{"formula": "graphite(0001) surface", "case": "one impact of a neutral 48 eV Ar atom, incident at 90° to the surface plane, undeflected path 0.70 Å from one C and 0.72 Å from a second, both in the topmost layer, target temperature 0 K, depth increasing inward from the highest host atom", "xc": "r²SCAN molecular dynamics", "remark": "one trajectory, not a mean", "kinetic energy of the impinging particle at a simulation time of 0.9 fs [eV]": 48.02, "kinetic energy of the impinging particle at a simulation time of 5.1 fs [eV]": 47.67, "kinetic energy of the impinging particle at a simulation time of 9.4 fs [eV]": 44.87, "kinetic energy of the impinging particle at a simulation time of 14.1 fs [eV]": 33.43, "kinetic energy of the impinging particle at a simulation time of 17.3 fs [eV]": 21.27, "kinetic energy of the impinging particle at a simulation time of 21.5 fs [eV]": 9.80}
{"formula": "rearranged form of amorphous SiO2 with F", "case": "one impact of a neutral 5 eV Cl atom, incident along the normal, aimed at a point 0.1 Å from the highest Si atom, on a line that passes 0.89 Å from F 0.8 Å above the top and 0.10 Å from Si 0.4 Å below the top, slab at 0 K, depths below the host's highest atom, negative above it", "xc": "r²SCAN molecular dynamics", "remark": "one trajectory, not a mean; a learned potential made the glass", "kinetic energy of the impinging particle at a simulation time of 112.4 fs [eV]": 0.02, "kinetic energy of the impinging particle at a simulation time of 154.3 fs [eV]": 0.19, "kinetic energy of the impinging particle at a simulation time of 190.3 fs [eV]": 0.86, "kinetic energy of the impinging particle at a simulation time of 217.3 fs [eV]": 0.93}
{"formula": "bare Pt(111)", "case": "one impact of a neutral 6.8 eV Xe atom, incident at 45° from the normal, on a line that passes 1.71 Å from Pt at the top and 0.47 Å from Pt at the top, slab at 0 K, depths below the host's highest atom, negative above it", "xc": "r²SCAN molecular dynamics", "remark": "one trajectory, not a mean", "kinetic energy of the impinging particle at a simulation time of 1.3 fs [eV]": 6.86, "kinetic energy of the impinging particle at a simulation time of 24 fs [eV]": 6.89, "kinetic energy of the impinging particle at a simulation time of 44.4 fs [eV]": 6.90, "kinetic energy of the impinging particle at a simulation time of 64.9 fs [eV]": 6.81, "kinetic energy of the impinging particle at a simulation time of 85.6 fs [eV]": 6.40, "kinetic energy of the impinging particle at a simulation time of 107.8 fs [eV]": 4.73}
{"formula": "clean (1̄11) surface of monoclinic HfO₂", "case": "one impact of a neutral 25 eV He atom, incident along the normal, aimed at a point 0.1 Å from the highest Hf atom, on a line that passes 1.69 Å from O at the top and 0.10 Å from Hf 0.9 Å below the top, slab at 0 K, depths below the host's highest atom, negative above it", "xc": "r²SCAN molecular dynamics", "remark": "one trajectory, not a mean", "kinetic energy of the impinging particle at a simulation time of 13.4 fs [eV]": 22.72, "kinetic energy of the impinging particle at a simulation time of 15.4 fs [eV]": 22.93, "kinetic energy of the impinging particle at a simulation time of 17.3 fs [eV]": 22.96}
{"formula": "bare Ru(0001) surface", "case": "one impact of a neutral 25 eV F atom, incident perpendicular to a 0 K slab, targeted 0.1 Å from the uppermost Ru atom, undeflected path passing 0.10 Å from a top Ru atom and 1.48 Å from one 2.0 Å below the top, depths positive below and negative above the uppermost host atom", "xc": "r²SCAN molecular dynamics", "remark": "one trajectory, not a mean", "kinetic energy of the impinging particle at a simulation time of 25.4 fs [eV]": 13.46}
{"formula": "bare (100) face of Si₀.₅Ge₀.₅ reconstructed into a p(2×2) pattern of tilted dimers", "case": "one impact of a neutral 25 eV Ar atom, incident along the normal, aimed at a point 0.1 Å from the highest atom, which is Ge, on a line that passes 0.09 Å from Ge at the top and 1.84 Å from Ge 1.7 Å below the top, slab at 0 K, depths below the host's highest atom, negative above it", "xc": "r²SCAN molecular dynamics", "remark": "one trajectory, not a mean", "kinetic energy of the impinging particle at a simulation time of 1.2 fs [eV]": 25.00, "kinetic energy of the impinging particle at a simulation time of 7.1 fs [eV]": 24.87, "kinetic energy of the impinging particle at a simulation time of 13.1 fs [eV]": 24.10, "kinetic energy of the impinging particle at a simulation time of 19.2 fs [eV]": 20.54, "kinetic energy of the impinging particle at a simulation time of 26.6 fs [eV]": 4.02, "kinetic energy of the impinging particle at a simulation time of 31.3 fs [eV]": 0.23}
{"formula": "bare Cu(111) surface", "case": "one impact of a neutral 50 eV Ar atom, incident perpendicular to a 0 K slab, targeted 0.1 Å from the uppermost Cu atom, undeflected path passing 0.10 Å from a top Cu atom and 1.36 Å from one 2.1 Å below the top, depths positive below and negative above the uppermost host atom", "xc": "r²SCAN molecular dynamics", "remark": "one trajectory, not a mean", "kinetic energy of the impinging particle at a simulation time of 31.4 fs [eV]": 4.22, "kinetic energy of the impinging particle at a simulation time of 44.1 fs [eV]": 4.95, "kinetic energy of the impinging particle at a simulation time of 58.1 fs [eV]": 5.17, "kinetic energy of the impinging particle at a simulation time of 70.9 fs [eV]": 5.22, "kinetic energy of the impinging particle at a simulation time of 83.8 fs [eV]": 5.23}
{"formula": "bare Mo(110) surface", "case": "one impact of a neutral 25 eV Ar atom, incident at 90° to the surface plane, undeflected path 1.56 Å from one Mo and 1.68 Å from a second, both in the topmost layer, target temperature 0 K, depth increasing inward from the highest host atom", "xc": "r²SCAN molecular dynamics", "remark": "one trajectory, not a mean", "kinetic energy of the impinging particle at a simulation time of 1.2 fs [eV]": 25.03, "kinetic energy of the impinging particle at a simulation time of 7.1 fs [eV]": 24.98, "kinetic energy of the impinging particle at a simulation time of 13 fs [eV]": 24.62, "kinetic energy of the impinging particle at a simulation time of 19 fs [eV]": 23.48, "kinetic energy of the impinging particle at a simulation time of 25.3 fs [eV]": 19.55, "kinetic energy of the impinging particle at a simulation time of 32.8 fs [eV]": 9.37}
{"formula": "dimerized Si(100) (2×1) with a single Cl chemisorbed on every dimer atom", "case": "one impact of a neutral 25 eV Ar atom, incident along the normal, aimed at a point 0.1 Å from the middle of the widest gap between the top atoms, on a line that passes 1.90 Å from Si 1.2 Å below the top and 0.15 Å from Si 2.5 Å below the top, slab at 0 K, depths below the host's highest atom, negative above it", "xc": "r²SCAN molecular dynamics", "remark": "one trajectory, not a mean", "kinetic energy of the impinging particle at a simulation time of 37.3 fs [eV]": 23.66, "kinetic energy of the impinging particle at a simulation time of 43.4 fs [eV]": 21.50, "kinetic energy of the impinging particle at a simulation time of 56.9 fs [eV]": 6.61, "kinetic energy of the impinging particle at a simulation time of 102.7 fs [eV]": 0.11, "kinetic energy of the impinging particle at a simulation time of 268.3 fs [eV]": 0.36, "kinetic energy of the impinging particle at a simulation time of 388 fs [eV]": 0.18}
{"formula": "bare W(100) surface", "case": "one impact of a neutral 15 eV He atom, incidence: normal, impact parameters: 1.19 Å (first-layer W) and 1.11 Å (W, 1.5 Å deep), slab temperature: 0 K, depth origin: topmost host atom, positive downward", "xc": "r²SCAN molecular dynamics", "remark": "one trajectory, not a mean", "kinetic energy of the impinging particle at a simulation time of 0.5 fs [eV]": 14.96, "kinetic energy of the impinging particle at a simulation time of 2.9 fs [eV]": 14.86, "kinetic energy of the impinging particle at a simulation time of 5.3 fs [eV]": 14.62, "kinetic energy of the impinging particle at a simulation time of 7.8 fs [eV]": 13.89, "kinetic energy of the impinging particle at a simulation time of 10.4 fs [eV]": 10.46, "kinetic energy of the impinging particle at a simulation time of 13.5 fs [eV]": 9.64}
{"formula": "rearranged form of amorphous Si3N4 with NH2 and NH", "case": "one impact of a neutral 50 eV Ar atom, incident along the normal, on a line that passes 1.12 Å from N 4.2 Å below the top and 0.41 Å from Si 5.2 Å below the top, slab at 0 K, depths below the host's highest atom, negative above it", "xc": "r²SCAN molecular dynamics", "remark": "one trajectory, not a mean; a learned potential made the glass", "kinetic energy of the impinging particle at a simulation time of 26.2 fs [eV]": 42.10, "kinetic energy of the impinging particle at a simulation time of 31 fs [eV]": 31.03, "kinetic energy of the impinging particle at a simulation time of 36.7 fs [eV]": 15.92, "kinetic energy of the impinging particle at a simulation time of 59.3 fs [eV]": 5.31, "kinetic energy of the impinging particle at a simulation time of 186.7 fs [eV]": 0.47, "kinetic energy of the impinging particle at a simulation time of 312.6 fs [eV]": 2.53}
{"formula": "ML MoS₂", "case": "one impact of a neutral 5 eV H atom, incident at 90° to the surface plane, undeflected path 1.44 Å from one S and 1.89 Å from a second, both in the topmost layer, target temperature 0 K, depth increasing inward from the highest host atom", "xc": "r²SCAN molecular dynamics", "remark": "one trajectory, not a mean", "kinetic energy of the impinging particle at a simulation time of 0.3 fs [eV]": 5.05, "kinetic energy of the impinging particle at a simulation time of 2.3 fs [eV]": 5.08, "kinetic energy of the impinging particle at a simulation time of 4.3 fs [eV]": 5.15, "kinetic energy of the impinging particle at a simulation time of 6.3 fs [eV]": 5.23, "kinetic energy of the impinging particle at a simulation time of 8.3 fs [eV]": 4.71, "kinetic energy of the impinging particle at a simulation time of 10.5 fs [eV]": 4.42}